MS2 gives Sn5SiN8 (Pm) a mixing enthalpy with respect to P63/m Si3N4 and P63/m Sn3N4 of 73.52 meV per atom.

PBEsol+D3(BJ) predicts that ordered Sn1.5Si1.5N4 (Pm) has a mixing enthalpy with respect to P63/m Si3N4 and P63/m Sn3N4 of 115.8 meV per atom.